Calculated properties

compound, space group, case, functional, surface energy [J/m²]
Pd2As, P-62m, (11-21) surface, r²SCAN, 0.73
(0001)-oriented rhombohedral AlPtBa₂ surface, "R3m, rhombohedral", -, r2SCAN+rVV10, 0.29